Calculated properties

| compound | symmetry | case | theory | remark | result |
|---|---|---|---|---|---|
| Ag2HgSiS2Se2 | Fmm2 | - | r2SCAN+SOC | - | formation energy per atom -0.38 eV atom⁻¹ |
| antiperovskite Ni₃ZnC | - | - | r2SCAN+rVV10 | - | atomic volume 10.3 Å^3/atom |
| CdZn₃Se₃Te | Pmm2 | +2.4% uniaxial strain along [010], other dimensions held | HSE06 | - | average nearest-neighbor distance 2.549 Å; minimum first-shell distance around Cd 2.659 Å; d_max from Cd to its first coordination shell 2.671 Å |
| FeNiP | P-62m | - | SCAN+rVV10 | - | atomic volume 10.9 Å^3/atom |
| ZnCdAl₂Br₈ | P1 | - | HSE06+D3(BJ) | - | bulk modulus B 12 GPa |
| In₅GaAs₆ | P31m | - | PET-MAD-S 1.6 (machine-learned potential) | - | atomic volume 27.4 Å^3/atom |
| RuNiCuAl₃ | P4mm | - | optB88-vdW | - | formation energy per atom -0.55 eV atom⁻¹ |
| BaHfBi₂O₈ | C2/m | - | r²SCAN | - | atomic volume 16.0 Å^3/atom |
| Sc₅N₄ | R3̄m | - | vdW-DF3-opt2 | - | formation energy per atom -1.97 eV atom⁻¹ |
| CdAu₂Al | P4/mmm | - | LDA | - | calculated VBM–CBM gap 0.00 eV |
| CaSn3O4 | P-62c | - | PBEsol | - | electron effective mass m* 0.63 m_0 |
| NaAlAsH | P6₃mc | - | PBEsol+D3(BJ)-ATM | - | atomic volume 17.6 Å^3/atom |
| ZnHg₄S₄Te | I4̄ | - | HSE06 | - | atomic volume 26.2 Å^3/atom |
| SrCuAsF | P4/nmm | - | vdW-DF2 | - | N(E) within ~0.2 eV of E_F 0.483 states/eV per atom; G_H 23.25 GPa; E_VRH 60.76 GPa; C11 96.91 GPa; C12 29.89 GPa; C13 41.96 GPa |
| Zr₄B₂TeSe | P6̄m2 | - | PBEsol | - | bulk modulus B 135 GPa |
| ScSbSe | P4/nmm | +4.5% uniaxial strain along [001] | LDA | - | atomic volume 23.6 Å^3/atom |
| Pt₂PdSn | P4/mmm | - | MACE-MPA-0 (machine-learned potential) | - | Debye temperature (elastic) 246.8 K |
| Mn₆Mo₂W | Fmmm | - | LDA | doubtful | magnetic moment 1.07 μB/atom |
| VWIrPt | Pmmm | - | PBEsol+DMFT | - | calculated VBM–CBM gap 0.00 eV |
| Sc2TiMgN | P4/mmm | - | PET-OMat-S (machine-learned potential) | - | largest normal-mode wavenumber at the simulation cell's Brillouin-zone center 476.3 cm⁻¹ |
| Nb₄RuAlN₂ | P6̄m2 | - | PBEsol | - | formation energy per atom -0.73 eV atom⁻¹ |
| HfAg₂ | P4/nmm | - | optB88-vdW | - | calculated VBM–CBM gap 0.00 eV |
| Ba₂Cu₃Se₅ | Cmmm | - | PBEsol | - | formation energy per atom -0.80 eV atom⁻¹ |
| Pb2CGe | I-42d | - | PBEsol | - | formation energy per atom 0.94 eV atom⁻¹ |